First-principles data

bare tungsten(110), bis(cyclopentadienyl)dimethylhafnium adsorbed on a full inhibitor layer of 3-hexyne (bound by hexyne → C6H9* + ½ H2; 3.4 per nm²), less one molecule per cell,, A = 1.48 nm² per cell
functional: r²SCAN+rVV10
remark: not checked against measurements
energy change on adsorption of the intact molecule (negative if bound): -0.81 eV

molybdenum growth on Mo(110) by thermal ALD with sequential pulses of Mo((CH$_{3}$)$_{3}$CN)2Cl$_{2}$ and NH$_{3}$, doses: 10 Pa for 2 s then 100 Pa for 10 s, with 5 s purges
functional: a mean-field microkinetic model on r²SCAN+rVV10//rev-vdW-DF2 (worse than guessing on published processes)
remark: this model missed its lab check; the model has no sink for the precursor's carbon, so any that stays limits growth; no growth of Mo, with solid C favoured; that may be false, as this functional puts deposition too far uphill
net Mo deposition per ALD cycle at 100 °C: 0.00 atoms/nm²
net Mo deposition per ALD cycle at 200 °C: 0.00 atoms/nm²
net Mo deposition per ALD cycle at 300 °C: 0.00 atoms/nm²
net Mo deposition per ALD cycle at 400 °C: 0.00 atoms/nm²

amorphous InGaZnO4 (cooled at 270 K/ps), O atom (bonded to 1 In, 1 Ga and 1 Zn; 2.66 Å from the defect) at an O vacancy (charge 0; the missing O was bonded to 2 In and 2 Zn; nearest metals Zn at 1.7 Å, In at 1.9 Å, In at 2.1 Å, Zn at 2.6 Å and Zn at 3.2 Å)
functional: HSE06 on r²SCAN geometries
remark: such values missed their lab check; a learned potential made the glass
¹⁷O quadrupolar coupling constant C_Q: 5.56 MHz

the aqueous cleavage of the Si-O bond of SiF3-OSiH3 (a cluster model of SiO2) by NH2O⁻, 3 further explicit waters, etchant at 1 mol/L, associative path
functional: LC-ωPBE-D3(BJ)/SMD//B3LYP-D4
remark: this method missed its lab check; no saddle was found, so a constrained structure stands in for it; in ωB97M-V/SMD it lies below a neighboring minimum, so is no barrier from that side
Gibbs energy of activation for TS1 measured from the separated reactants (Si-N formation and H transfer, 25 °C): 36.9 kJ mol⁻¹

CH$_{3}$CHCH$_{2}$ on the Al-terminated (100) surface of RuAl
functional: rev-vdW-DF2
remark: this method missed its lab check on binding energies
harmonic ΔG$_{ads}$ at 200 °C, 10 Pa: 0.39 eV
harmonic ΔG$_{ads}$ at 300 °C, 10 Pa: 0.65 eV
harmonic ΔG$_{ads}$ at 400 °C, 10 Pa: 0.91 eV

diamond cubic Si (Fd-3m), interstitial C, in its lowest form at each charge
functional: HSE06
P$_{min}$ (q = 0), lowest principal value of the elastic dipole tensor P$_{ij}$ (P > 0 for expansion): -5.0 eV
intermediate eigenvalue of the elastic dipole tensor in charge state 0 (positive for lattice expansion): 4.2 eV
P$_{1}$ in the 0 charge state (elastic dipole principal values ordered P$_{1}$ ≥ P$_{2}$ ≥ P$_{3}$, positive for dilatation of the crystal): 15.0 eV

a-InGaZnO (In:Ga:Zn = 2:1:2), O atom (bonded to 1 In and 2 Zn; 3.07 Å from the defect) at an O vacancy holding one H (charge -1; as H on metal; the missing O was bonded to 3 In; nearest metals In at 2.1 Å, In at 2.1 Å, In at 2.2 Å, Ga at 3.3 Å and In at 3.3 Å)
functional: r2SCAN
remark: such values missed their lab check; a learned potential made the glass; metals trap two of the electrons, and in HSE06 such forms are almost never as stable as charge +1
¹⁷O quadrupolar coupling constant C_Q: 3.80 MHz
quadrupolar asymmetry: 0.53

gas-phase ion-pair formation e⁻ + ZnMe(OMe) → ZnMe⁺ + OCH3⁻ + e⁻
functional: PBE0-D3(BJ)//ωB97X-D3(BJ)
remark: not checked against measurements
0 K thermochemical limit for the reaction: 9.43 eV

Ge-doped wurtzite GaN with Ge on 6.25% of cation sites and charge-compensating vacancies on 2.08% of cation sites, zero stress, one Ga$_{44}$Ge$_{3}$N$_{48}$ special quasirandom structure (SQS)
functional: HSE06
remark: this method missed its lab check
computed band gap (counting any defect levels): 2.08 eV

the reaction Ni(CH3CH(CH3)NCHCHNC(CH3)CH3)(iPr-dad)* → Ni(iPr-dad)* + CH3CH(CH3)NCHCHNC(CH3)CH3* on Al/Ni-terminated NiAl(110), iPr-dad: 1,4-diisopropyl-1,4-diazabutadiene
functional: rev-vdW-DF2
remark: the barrier may be far too high, as the path may not begin at the reactant's lowest pose
TS Ni···N distance (bond cleavage): 2.63 angstrom
absolute value of the transition-state imaginary frequency, frozen slab: 87 1/cm
net atomic Bader charges summed over the adsorbate in the transition state: -2.36 e
zero-point energy correction to the forward activation energy: -0.02 eV

clean (110) surface of AlAs, reaction AsH3(g) → AsH2* + H* (dissociative adsorption; AsH2 goes to the Al atom and H to the As atom) at two bonded surface atoms (bare Al and bare As), A = 1.36 nm² per surface cell
functional: ωB97M-V//r²SCAN+rVV10
remark: not checked against measurements
E$_{ads}$ of the unreacted molecule (negative = bound): -0.83 eV
reaction energy from separated reactants to product: -0.27 eV
reaction energy at the most stable site found, from separated reactants to product: -0.84 eV

Si–Si bond-breaking reaction in H2O solution between HF and an edge SiH(OH)-Si unit of the H-saturated Si10 cage representing a silicon (100) facet, with 3 extra explicit water molecules and 1 M etchant, via an associative route
functional: LC-ωPBE-D3(BJ)/SMD//B3LYP-D4
remark: this method missed its lab check
overall free-energy barrier ΔG‡ (25 °C, largest climb from the reactants or any earlier minimum): 89.8 kJ mol⁻¹
log10 of the Eyring rate constant per bond (s⁻¹) at 25 °C and 1 M etchant: -2.9

InP (F-43m), antiphase boundary on (110), after sliding sideways from the ideal structure, under 2% tensile biaxial strain in the plane, repeated every 29 Å
functional: HSE06 on r²SCAN geometries
remark: not checked against measurements; a shift away from the gap comes only from the repetition
computed band-gap shrinkage: 0.337 eV
valence band maximum relative to that of the perfect crystal: 0.361 eV
E$_{CBM}$ − E$_{CBM}$(perfect crystal): 0.025 eV

the reactant complex of the gas-phase oxidative addition Ru(chd)(CO)2 + HI → RuH(chd)I(CO)2, singlet; chd: 1,3-cyclohexadiene
functional: ωB97X-D3(BJ)
entropy relative to the separated reactants at 298 K and 1 bar: -141.1 J/(mol K)
net Hirshfeld charge on the first reactant moiety: -0.17 e

bare m-HfO$_{2}$($\bar{1}$11) surface, N atom (in C2H6N; bonded to 2 C, and to 2 Hf of the surface) of the adsorbed product of the step SiMe3(NMe2) → SiMe3* + NMe2*, surface concentration Γ = 0.76 nm⁻²
functional: r²SCAN+rVV10
remark: the product may have lower forms
d$_{min}$(N–C): 1.47 angstrom
longest N–C bond: 1.48 angstrom
distance from N to the nearest surface Hf atom: 2.25 angstrom
longest N–Hf bond length to the surface: 2.57 angstrom
perpendicular height above the outermost heavy atom of the adsorbate-free substrate: 0.6 angstrom

the gas-phase ion-pair formation e⁻ + ZrHF → ZrF⁺ + H⁻ + e⁻
functional: r²SCAN-D4//ωB97X-D3(BJ)
remark: not checked against measurements
0 K thermochemical limit for the reaction: 9.05 eV